Computed values

ZrSnS4 (P2/m) by rVV10 -> computed band gap 0.00 eV
P4O3S3 (C2) by PBE+D3(BJ) -> lowest zone-center optical phonon frequency (negative if imaginary) 42.18 cm⁻¹
manganese distannide (I4/mcm), -1.5% biaxial strain in the (100) plane by DFT (PBEsol) (remark: doubtful) -> strain energy 6.285 meV per atom
MgCd2MnS4 (Pm) by MACE-MPA-0 (machine-learned potential) -> heat of formation -0.82 eV atom⁻¹